Simulation summary

We ran r2SCAN+rVV10 on WTe2 (tungsten(IV) telluride) (space group R3m) and found that its mean Bader basin volume (W) is 16.8 Å³ and its mean Bader basin volume (Te) is 30.5 Å³. When LaMg11Zn (space group C2/m) is calculated with DFT (r2SCAN), the calculated band gap is 0.00 eV.